According to r2SCAN, cubic spinel cadmium indate has an enthalpy of formation of -1.70 eV/atom.